First-principles data

AlN, (0001)-cut slab, thickness ≈ 15 Å, In substituted for the outermost Al; DFT-PBE; electron affinity χ 2.25 eV
LiInBr₂I₂ [P2/m], isolated sheet, thickness of 2 layers; HSE06@PBE; electron affinity χ 4.91 eV
rhombohedral CrCl₃ [R3̄], isolated sheet, thickness of 2 layers; DFT (LDA); electron affinity χ 4.86 eV
(100) Ca₄P₂O surface [I4/mmm], t_film = 4.5 Å; DFT-PBEsol; electron affinity χ 1.95 eV
GaAlP2 [Pmc21], (010) surface, 13.3 Å film; DFT-r2SCAN; electron affinity χ 3.69 eV
(112̄0) Cd₂ZnTe₃ surface [P3m1], t_film = 4.6 Å; DFT-PBE; electron affinity χ 3.40 eV
LiOH, neutral V_H center in a sheet, 24-atom host supercell; PBE+D3(BJ) (remark: doubtful); electron affinity χ 4.26 eV
MoSSe [P3̄m1], isolated sheet, thickness of 2 layers; PBE+D3(BJ); electron affinity χ 3.69 eV